amorphous InGaZnO4, Ga atom (bonded to 4 O; 3.41 Å from the defect) at an O vacancy holding two H (charge 0; as two H on metals; the missing O was bonded to 2 Ga and 1 Zn; nearest metals Ga at 1.7 Å, Ga at 1.9 Å, Zn at 2.0 Å, Zn at 3.8 Å and In at 3.9 Å) / r2SCAN meta-GGA (remark: not checked against measurements; a learned potential made the glass; with the core hole its sign may differ) / initial-state Ga 1s core-level binding energy shift relative to the Ga average in the defect-free film: -0.10 eV / ΔEB(Ga 1s, initial state) with respect to the same site in the defect-free cell: 0.02 eV